Ga₃AlN₂As₂ [P3m1], tin atom occupying an aluminum lattice site, 1 out of 4 by DFT-PBE => energy of substitution 2.0 eV